Calculated properties

Experimentally, GeSe (Pnma) has a formation enthalpy of -50.3 kJ/mol (298.15 K, fluorine combustion calorimetry). When germanium selenide (GeSe) [Ibam] is calculated with SCAN (remark: doubtful: it includes the strain energy of another functional's geometry), the enthalpy of formation is -0.09 eV/atom.